At the r²SCAN+rVV10 level, Rb2NdYSe4 in P2/m shows an electron effective mass along the b axis of 0.47 mₑ, a m_e* at 3° from a of 0.53 mₑ and a m_e* at 3° from the ab-plane normal of 0.74 mₑ.

According to r2SCAN meta-GGA, antimony-121 Mössbauer spectra of Pd15Sn4Sb in P4/mmm has a Sb isomer shift relative to InSb of 0.49 mm/s, an antimony nuclear quadrupole coupling e²Qq of -0.69 mm/s, an EFG V_zz (Sb) of 1.58 ×10²¹ V/m² and an EFG asymmetry parameter η at the Sb site of 0.00.